DFT results

Cl₆InK₂Pu [P2₁/c, #14]; HSE06; calculated band gap 3.11 eV
Bi₃I₃O₄Sr [I4mm, #107]; r2SCAN+rVV10; mean electron effective mass 0.29 electron masses
NiRh₄Ti₅ [P4/mmm, #123]; r2SCAN; nearest neighbours (Ti–Ni) 2.62 Å; nearest neighbours (Ti–Rh) 2.67 Å
Ca₄O₅Zn [I4, #79]; r2SCAN; bulk over shear modulus 1.68; longitudinal sound speed 7.32 km/s; transverse sound speed 4.22 km/s; mean sound speed 4.68 km/s; Debye temperature 593 K; minimum lattice thermal conductivity 1.6 W/(m K)